Simulation summary

With r2SCAN meta-GGA, we obtain for H<sub>i</sub> in Al<sub>3</sub>NO<sub>3</sub> glass (site-averaged, E<sub>F</sub> at the VBM, chemical potential referenced to molecular H<sub>2</sub>) (remark: the same calculation in HSE06 failed its lab check in oxides; a learned potential made the glass) a formation energy (charge +1) of -1.68 eV, a formation energy (charge 0) of 2.05 eV and a formation energy (charge -1) of 3.23 eV. Calculations on F on O's site in amorphous SrTiO3 (mean over sites, Fermi level at the valence band's top, against F2 molecules and O2 molecules) with HSE06 hybrid DFT (remark: this method failed its lab check; a learned potential made the glass; the carrier often lies away from the defect) yield a formation energy (charge -1) of 4.19 eV. Calculations on Ir<sub>Zr</sub> in ZrO<sub>2</sub> glass (site-mean value, E<sub>F</sub> = 0 eV relative to the VBM, reservoirs fcc Ir and hexagonal ω-Zr) with r2SCAN meta-GGA (remark: the same calculation in HSE06 failed its lab check; a learned potential made the glass) yield a formation energy (charge +1) of 8.73 eV, a formation energy (charge 0) of 9.98 eV, a formation energy (charge -1) of 11.77 eV, a formation energy (charge -2) of 14.51 eV and a formation energy (charge -3) of 17.19 eV. Calculations on Co on Al's site in amorphous Zr2Al2O7 (mean over sites, Fermi level at the valence band's top, against fcc Co and fcc Al) with r2SCAN meta-GGA (remark: the same calculation in HSE06 failed its lab check; a learned potential made the glass) yield a formation energy (charge +1) of 4.74 eV, a formation energy (charge 0) of 5.51 eV, a formation energy (charge -1) of 7.50 eV and a formation energy (charge -2) of 11.19 eV. With r2SCAN meta-GGA, we obtain for Al<sub>Ge</sub> in GeO<sub>2</sub> glass (averaged over sites, Fermi level at the valence band maximum, referenced to fcc Al and bulk elemental Ge) (remark: the same calculation in HSE06 failed its lab check; a learned potential made the glass) a formation energy (charge 0) of -1.22 eV and a formation energy (charge -1) of -0.38 eV. With r2SCAN meta-GGA, we obtain for Ta<sub>Hf</sub> in HfSiO<sub>4</sub> glass (site-averaged, E<sub>F</sub> at the VBM, referenced to bcc Ta and hcp Hf) (remark: the same calculation in HSE06 failed its lab check; a learned potential made the glass) a formation energy (charge +1) of -0.35 eV, a formation energy (charge 0) of 3.36 eV and a formation energy (charge -1) of 7.57 eV. With r2SCAN meta-GGA, we obtain for Eu on Si's site in amorphous Si3N4 (mean over sites, Fermi level at the valence band's top, against distorted bcc Eu and Si) (remark: the same calculation in HSE06 failed its lab check in oxides; a learned potential made the glass) a formation energy (charge 0) of 2.67 eV, a formation energy (charge -1) of 2.92 eV and a formation energy (charge -2) of 5.09 eV. Calculations on N<sub>i</sub> in Hf<sub>2</sub>Si<sub>2</sub>N<sub>2</sub>O<sub>5</sub> glass (site-averaged, E<sub>F</sub> at the VBM, chemical potential referenced to molecular N<sub>2</sub>) with HSE06 hybrid DFT (remark: this method failed its lab check in oxides; a learned potential made the glass) yield a formation energy (charge +1) of 0.46 eV, a formation energy (charge 0) of 2.38 eV, a formation energy (charge -1) of 4.57 eV, a formation energy (charge -2) of 7.34 eV and a formation energy (charge -3) of 9.21 eV. With r2SCAN meta-GGA, we obtain for O<sub>i</sub> in Al<sub>2</sub>SiO<sub>5</sub> glass (site-averaged, E<sub>F</sub> at the VBM, chemical potential referenced to molecular O<sub>2</sub>) (remark: the same calculation in HSE06 failed its lab check; a learned potential made the glass) a formation energy (charge +1) of 0.79 eV, a formation energy (charge 0) of 0.95 eV, a formation energy (charge -1) of 2.34 eV and a formation energy (charge -2) of 3.55 eV. With r2SCAN meta-GGA, we obtain for Al<sub>Nb</sub> in Nb<sub>2</sub>O<sub>5</sub> glass (Δμ_Al = 0 (fcc), Δμ_Nb = 0 (bcc), E<sub>F</sub> − E<sub>VBM</sub> = 0, site average) (remark: the same calculation in HSE06 failed its lab check; a learned potential made the glass) a formation energy (charge 0) of 3.13 eV, a formation energy (charge -1) of 4.52 eV and a formation energy (charge -2) of 4.98 eV. With r2SCAN meta-GGA, we obtain for C<sub>i</sub> in LaAlO<sub>3</sub> glass (site-averaged, E<sub>F</sub> at VBM, referenced to graphite) (remark: the same calculation in HSE06 failed its lab check; a learned potential made the glass) a formation energy (charge -2) of 10.16 eV, a formation energy (charge -3) of 13.28 eV and a formation energy (charge -4) of 16.35 eV. With r2SCAN meta-GGA, we obtain for N on O's site in amorphous HfAl2O5 (mean over sites, Fermi level at the valence band's top, against N2 molecules and O2 molecules) (remark: the same calculation in HSE06 failed its lab check; a learned potential made the glass) a formation energy (charge +1) of 4.75 eV, a formation energy (charge 0) of 5.40 eV and a formation energy (charge -1) of 6.74 eV. With r2SCAN meta-GGA, we obtain for Si<sub>O</sub> in La<sub>2</sub>Si<sub>2</sub>O<sub>7</sub> glass (average over sites, Fermi level at the valence band maximum, with elemental Si and the O<sub>2</sub> molecule as reference states) (remark: the same calculation in HSE06 failed its lab check; a learned potential made the glass) a formation energy (charge +2) of 1.32 eV, a formation energy (charge +1) of 4.51 eV, a formation energy (charge 0) of 7.31 eV, a formation energy (charge -1) of 11.25 eV and a formation energy (charge -2) of 14.76 eV. Calculations on H<sub>O</sub> in ZnSnO<sub>3</sub> glass (mean across sites, Fermi energy at the valence band edge, with molecular H<sub>2</sub> and molecular O<sub>2</sub> as reference states) with HSE06 hybrid DFT (remark: this method failed its lab check; a learned potential made the glass; the carrier often lies away from the defect) yield a formation energy (charge -1) of 6.24 eV. Calculations on Y<sub>Si</sub> in Si<sub>2</sub>N<sub>2</sub>O glass (site-averaged, E<sub>F</sub> at VBM, referenced to hcp Y and elemental Si) with r2SCAN meta-GGA (remark: the same calculation in HSE06 failed its lab check in oxides; a learned potential made the glass) yield a formation energy (charge 0) of 1.32 eV and a formation energy (charge -1) of 1.72 eV. With r2SCAN meta-GGA, we obtain for Pt<sub>i</sub> in SiO<sub>2</sub> glass (Δμ_Pt = 0 (fcc Pt), ε<sub>F</sub> = ε<sub>VBM</sub>, site-averaged) (remark: the same calculation in HSE06 failed its lab check; a learned potential made the glass) a formation energy (charge +2) of 1.24 eV, a formation energy (charge +1) of 1.66 eV, a formation energy (charge 0) of 3.65 eV and a formation energy (charge -1) of 8.62 eV.